Calculated properties

Compound, Symmetry, System, Theory, Remark, Result
AuGeP2, I-42d, "(1 1 0) surface, 7.8 Å slab", r2SCAN meta-GGA, -, calculated band gap 0.17 eV
orthorhombic CaO3V, Pnma, "Na atom occupying a Ca lattice site (Na_Ca), substituted fraction x = 1/8", r2SCAN meta-GGA, doubtful, substitution energy 2.47 eV
Ba3Al2GeSi, Imm2, "(010) surface, 12.5 Å film", DFT-LDA, -, work function 2.11 eV
CsH6IrPb, P3m1, "neutral Pb-site vacancy (V_Pb), 72-atom supercell, elemental reference states", r2SCAN+rVV10, -, formation energy 2.18 eV
V5Ga3, I-4m2, "(100) surface, 5.5 Å film", HSE06 hybrid DFT, -, calculated band gap 0.00 eV
ordered TiW0.5Mo0.5Te4, Pmm2, -, r2SCAN+rVV10, -, lattice constant a 3.614 Å; lattice constant b 13.81 Å; lattice constant c 6.360 Å
AsAu3Mg4, R-3m, -, WC, -, density of states within about 0.4 eV of the Fermi level 0.271 states/eV per atom
MgSc4Y5, P4/mmm, -, MACE-MPA-0 (machine-learned potential), -, volume 28.5 Å³ per atom
Al5Ir4Nb, P4/mmm, "(1 1 0) surface, 8.4 Å slab", r2SCAN meta-GGA, -, density of states within about 0.2 eV of the Fermi level 0.404 states/eV per atom
Cu2RuW, P4/mmm, -, HSE06 hybrid DFT, -, elastic constant C33 263.1 GPa; elastic constant C44 112.9 GPa; Poisson's ratio (Hill average) 0.374; longitudinal speed of sound in a polycrystal 4.953 km/s; transverse speed of sound in a polycrystal 2.221 km/s; elastic Debye temperature 315.2 K
Ag6O8Te, R-3, "neutral H interstitial defect (H_i), cell size N_atoms = 30", HSEsol, -, density of states within about 0.4 eV of the Fermi level 0.243 states/eV per atom
AlMgZn, P-62m, -, BLYP, doubtful: it includes the strain energy of another functional's geometry, formation energy -0.11 eV per atom